With PET-MAD-S 1.6 (machine-learned potential), we obtain for the (110) surface of BaSiF6 (Fm-3m) (15.1 Å film) a surface energy of 0.53 J/m2.